Crystal	Space group	Case	Functional	Remark	Result
α-cristobalite SiO2(101) with 4.9 single silanols per nm², after adding 2.5 HCl per nm²	-	one impact of a neutral 25 eV Ar atom, incident along the normal, aimed at a point 0.1 Å from the highest Si atom, on a line that passes 1.16 Å from H 0.5 Å above the top and 0.81 Å from O 0.1 Å below the top, slab at 0 K, depths below the host's highest atom, negative above it	r2SCAN molecular dynamics	the total energy wasn't well conserved; one trajectory, not a mean	potential energy gain after 1.2 fs -0.01 eV; potential energy gain after 7.1 fs 0.02 eV; potential energy gain after 13 fs 0.25 eV; potential energy gain after 19 fs 1.63 eV; potential energy gain after 26.3 fs 6.77 eV; potential energy gain after 27.6 fs 7.08 eV
InSb (space group F-43m) doped with 9.0×10²⁰ cm⁻³ Cd occupying 6.25% of the In sublattice	-	without spin-orbit coupling, r2SCAN+rVV10 cell size and shape kept as before doping, periodically spaced neutral dopants	HSE06 on r2SCAN geometries	not checked against measurements	valence band maximum relative to the Fermi level 0.303 eV; E_CBM − EF 0.625 eV
monoclinic-phase (001) HfO2 on top of a-SiO2	-	interstitial H (charge +1; 5.6 Å into the monoclinic HfO2 from the interface; nearest its centre are H at 0.0 Å, O at 1.0 Å and O at 2.1 Å) in a stack	PBEsol on HSE06 geometries	atoms' shifts narrowly missed their lab check; one small model of the interface	defect-induced initial-state ΔEB(O 1s) for one atom at a distance of 1.0 Å from the defect center 1.62 eV; defect-induced initial-state ΔEB(O 1s) for one atom at a distance of 2.1 Å from the defect center 0.27 eV; defect-induced initial-state ΔEB(O 1s) for one atom at a distance of 2.2 Å from the defect center 0.25 eV; defect-induced initial-state ΔEB(O 1s) for one atom at a distance of 2.4 Å from the defect center 0.22 eV; defect-induced initial-state ΔEB(Hf 4f) for one atom at a distance of 2.4 Å from the defect center 0.26 eV; defect-induced initial-state ΔEB(Hf 4f) for one atom at a distance of 2.5 Å from the defect center 0.35 eV
reaction Ni(iPr-dad)2* → Ni(CH3CH(CH3)NCHCHNC(CH3)CH3)(iPr-dad)* + H* on Ni/Si-terminated NiSi(111) precovered with 3.9 I per nm²	-	1.54 nm² cell, iPr-dad: 1,4-diisopropyl-1,4-diazabutadiene	harmonic transition-state theory on optB88-vdW//rev-vdW-DF2	the same calculation in rev-vdW-DF2 missed its lab check on clean surfaces' barriers; may be too fast, as any rise to the separated fragments isn't counted	log10 of the forward rate constant in s⁻¹ at 200 °C 5.9; log10 of the forward rate constant in s⁻¹ at 300 °C 6.8; log10 of the forward rate constant in s⁻¹ at 400 °C 7.5
elementary step CHCCCHCCHO* + * → CHCCCHCCO* + H* on Ir(100)	-	-	r2SCAN+rVV10//rev-vdW-DF2	not checked against measurements	surface reaction energy ΔE, each adsorbate in its own cell 0.01 eV
Al(CH3)3Br(ads) → Al(CH3)3(ads) + Br(ads) on Al3Ta(110) (Al termination, C precoverage 8.6 nm⁻²)	-	supercell area of 1.4 nm²	RPBE//rev-vdW-DF2	the surface itself rearranges; the layer rearranges into a lower form than its reference; the layer has a lower arrangement that the search missed; counts from the reactant's rearranged layer; may include a further rebuilding of the surface	activation energy from the adsorbed reactant 0.94 eV
reaction CuH* + H* → Cu* + H2* on Al/Cu-terminated θ-CuAl2(101)	-	-	optB88-vdW//rev-vdW-DF2	the same calculation in rev-vdW-DF2 missed its lab check; the saddle is only one stage's, and another may be higher; DFT didn't follow the whole path	ETS − EIS, with the reactants adsorbed separately as the initial state 1.07 eV
GaP	-	silicon-magnesium pair (Si_Ga–Mg_Ga), lowest-energy configuration for each charge state	r2SCAN	not checked against measurements	relaxation volume of the defect with charge 0 3.5 Å³; min. slope of formation energy vs. (001) biaxial tensile strain across orientational variants of the defect, charge 0 -30 meV/%; maximum dE_f/dε over defect orientations for biaxial tensile strain in the (001) plane, charge state 0 -17 meV/%; rate of change of the formation energy with uniaxial-stress tensile strain along [110], q = 0, lowest value over orientations -18 meV/%; highest slope of formation energy vs. tensile strain among defect orientations, uniaxial stress along [110], charge 0 -7 meV/%
MoO2Br2* → MoO2Br* + Br* on Mo(321) precovered with 10.8 H/nm²	-	supercell area of 1.11 nm²	RPBE//rev-vdW-DF2	the layer rearranges into a higher form than its reference, and a lower one may exist	energy of the activated complex relative to the reactant in the gas phase -2.49 eV
germanium-silicon bond oxidation by an aqueous etchant of H2O2 plus HF in the Ge(OH)3-SiH3 cluster used to model SiGe	-	nonconcerted oxidation, 3 additional explicit H₂O, 1 M preformed etchant complex	PBE0-D3(BJ)/SMD//B3LYP-D4	this method missed its lab check	Gibbs energy ΔG of the post-reactive complex relative to the reactants at infinite separation (25 °C) -418.1 kJ mol⁻¹
Rh(CH2CHCH2)* + O* -> Rh* + CH2CH(CH2)O* on rhodium(100)	-	-	rev-vdW-DF2	this method missed its lab check; the saddle is only one stage's, and another may be higher; DFT didn't follow the whole path	ETS − EIS, with the reactants adsorbed separately as the initial state 1.59 eV
GaN	-	substitutional ruthenium impurity at the gallium site, charge 0, spin 1/2, about Cs symmetry, nucleus: Ru with 4 N at 2.00 to 2.04 Å, part of the defect and with the most spin	DD-PBE0 on HSE06 geometries	-	atomic spin population (Voronoi partitioning) 0.685 electrons
amorphous InZnO_x (In/Zn = 1/2)	-	O atom (bonded to 2 In and 2 Zn; 3.44 Å from the defect) at interstitial H (charge -1; as a hydroxyl; nearest metals In at 2.5 Å, In at 2.6 Å, In at 2.8 Å, In at 2.9 Å and In at 3.3 Å)	LAK on r2SCAN geometries	such values missed their lab check; a learned potential made the glass; metals trap two of the electrons, and in HSE06 such forms are almost never as stable as charge +1; includes a lasting rearrangement of the glass	C_Q(¹⁷O) 2.56 MHz
N on O's site with added H near the interface of amorphous Al2O3 on β-Ga2O3(-201)	-	at a depth of 5.9 Å inside the β-Ga2O3, measured from interface 1	HSE06	one site in one model; its depth differs with its charge; not checked against measurements	passivation reaction energy (negative if exothermic) exchanging atoms with H2 molecules (Fermi level at mid-gap of β-Ga2O3) -1.57 eV
beta-Ga2O3	-	lithium-calcium pair (Li_Ga–Ca_Ga), charge 0, spin 1/2, on the Ga site with 4 O at a mean 1.84 Å and the Ga site with 6 O at a mean 2.00 Å, about C1 symmetry, nucleus: O with 3 Ga at 1.84 to 1.94 Å, 2.57 Å from the atom with the most spin	r2SCAN on HSE06 geometries	-	e²qQ/h for ¹⁷O 6.90 MHz; atomic spin population (Voronoi partitioning) 0.015 electrons
solid Ni(C14H20Si2) (C14H20Si2 has SMILES C[Si](C)(c1ccc[cH-]1)[Si](C)(C)[c-]1cccc1)	-	molecular crystal, space group P21/c, 8 formula units per primitive cell	rev-vdW-DF2	this method missed its lab check on differences between like compounds; this functional's sublimation energies depend on the pseudopotentials	electronic sublimation energy (no vibrational corrections) 112.4 kJ mol⁻¹; heat of sublimation at 298 K (approximated as static energy − 2RT) 107.4 kJ mol⁻¹; static sublimation energy without molecular relaxation 114.4 kJ mol⁻¹; monomer relaxation energy E(optimized) − E(crystal geometry) -2.1 kJ mol⁻¹
amorphous GaZnO_x (Ga/Zn = 1/2)	-	Zn atom (with a share of the trapped electrons; neighbours O at 1.93, 2.03 and 2.35 Å; nearest metal Zn at 2.45 Å; 1.66 Å from the defect) at an O vacancy holding one H (charge -1; as H on metal; the missing O was bonded to 1 Ga and 3 Zn; nearest metals Zn at 1.7 Å, Ga at 1.9 Å, Zn at 1.9 Å, Zn at 2.0 Å and Zn at 3.5 Å)	r2SCAN ΔSCF	not checked against measurements; a learned potential made the glass; it may ionize in a larger cell; metals trap two of the electrons, and in HSE06 such forms are almost never as stable as charge +1; without the cell's charged background, about 0.2 eV higher per unit of positive charge	ΔBE(Zn 2p) relative to the Zn mean in the defect-free film -0.45 eV
intermediate in the aqueous cleavage of the Si-N bond of SiH(OH)2-NHSiH3 (a cluster model of silicon nitride) by HF with H3PO4	-	3 further explicit waters, etchant at 1 mol/L, its parts already together, associative path; at this point: adduct	B3LYP-D4/C-PCM	-	Si–N distance to the leaving group 2.056 Å; Si–F bond distance (new bond) 1.693 Å; angle between the newly bound group and the leaving group at the reaction center 178 deg
amorphous Si3N4 (F: 4.3 nm⁻², NH: 4.3 nm⁻²)	-	Cl atom (bonded to B; one of 3 alike) of intact adsorbed BCl3, adsorption density 0.86 nm⁻²	r2SCAN ΔSCF on r2SCAN+rVV10 geometries	its lab check passed, but had no case like this; one small patch, and a learned potential made the glass; the surface is metastable, as it has a lower form	Cl 2p3/2 core-level binding energy (CLBE, from the surface's pre-adsorption vacuum level, aligned to one measured peak) 203.62 eV
cubic Y2O3	Ia-3	Zr on Y's site next to interstitial H, charge -1, C1 symmetry, local vibrational mode: the 3rd highest of 3	PBEsol at r2SCAN's lattice	-	ω_harm 932 cm^-1
Si2N2O	Cmc21	Cr on Si's site, charge 0, spin 1, about C1 symmetry	DD-PBE0 on HSE06 geometries	-	sum of Cr atomic spin populations 1.92 electrons; sum of N atomic spin populations 0.01 electrons; sum of O atomic spin populations 0.02 electrons; sum of Si atomic spin populations 0.05 electrons
amorphous phase of In-Ga-Zn-O with 2:3:1 cation stoichiometry	-	In atom (bonded to 6 O; 2.87 Å from the defect) at interstitial H (charge +1; as a hydroxyl; nearest metals Ga at 2.5 Å, In at 2.6 Å, Ga at 2.7 Å, In at 2.9 Å and Ga at 2.9 Å)	LAK on r2SCAN geometries	such values missed their lab check, which had only other elements; a learned potential made the glass	¹¹⁵In C_Q 165 MHz
Mg3CdTe4	P-43m	Zr on Cd's site, an ordered alloy	r2SCAN+rVV10 with HSE06 band edges	spin-orbit coupling matters here, and is left out; less sure for a partly filled d or f shell; the host's gap may be too narrow	(2+/+) double donor level above the valence band 1.11 eV; (2+/+) double donor level below the conduction band 1.64 eV; (+/0) donor level above the valence band 1.95 eV; (+/0) donor level below the conduction band 0.80 eV
isolated Au atom on F–Si(111) with one F bonded to every outermost Si atom	-	-	PBEsol	the same calculation in r2SCAN+rVV10 missed its lab check on barriers; the adatom is metastable, as it's lower once it enters or rearranges the surface; it may sink or react before it hops; an idealized termination	lowest-barrier direction's hop activation energy 0.243 eV